| crystal | system | method | remark | solute-induced change in the work of separation per solute atom in the Rice-Wang model, solute on the IrAl side after fracture (negative = embrittling) [eV] | ΔW_sep (solute on the IrAl fracture surface) [J m-2] |
|---|---|---|---|---|---|
| Si substituting for Ir at the metastable form of the coincidence interface of IrAl(110) with O-terminated α-quartz SiO2(0001) | one solute atom per 1.27 nm², matched at 10:6 surface cells, rotated by 0°, SiO2 strained by 1.4% and -0.6% | r²SCAN | this method missed its lab check; an idealized interface, with no sites tried inside the SiO2; the partner has distorted; the clean interface may be only metastable; the host has moments that may be an artifact; the fracture surfaces are metastable; the conductor would break within itself first; the bare oxygen-rich face may have a lower form | 0.41 | 0.05 |